Simulation summary

| compound | space group | method | excess enthalpy over a mechanical mixture of Imm2 HfSi2C3 and Imm2 ZrSi2C3 [meV/atom] |
|---|---|---|---|
| ZrHfSi4C6 | Cm | mBEEF | 0.553 |